Computed values

1. C4H6N2S2Ge in Pmmn, on the lattice of C4H6N2S2Sn: HISS computed VBM–CBM gap 5.05 eV
2. sodium silver arsenide (Na₃Ag₃As₂) in R3̄m, #166, uniaxial strain ε = +1.2% along [11̄00]: PET-OMAD-S (machine-learned potential) elastic strain energy 0.345 meV per atom, uniaxial stress (tension positive) 0.402 GPa
3. CdAlNO in Pmc21: hybrid DFT (HSE06) computed VBM–CBM gap 1.95 eV
4. Cu4Hg2SiGeS4Se4 in P1: DFT (r2SCAN) V/N 21.2 Å³ per atom
5. Cd-Au-Zn compound Cd₂AuZn₃ in R3̄m, #166, +2% (0001) biaxial strain: DFT (r2SCAN) out-of-plane strain ε⊥ for the (0001) orientation -1.397 %
6. platinum zinc silicide (Pt₂ZnSi) in P2₁/m, #11: DFT (r2SCAN) DOS near EF (about ±0.2 eV) 0.317 states/eV per atom
7. Cr-Ni-Sn compound CrNi₆Sn in P4/mmm, #123, uniaxial strain ε = +1% along [001]: DFT (PBEsol) net magnetization 0.23 μ_B/atom
8. Ti-Cu compound Ti₂Cu₃ in P4/nmm, #129, shear strain of +2.25% between the [100] and [001] directions: hybrid DFT (HSE06) net magnetization 0.10 μ_B/atom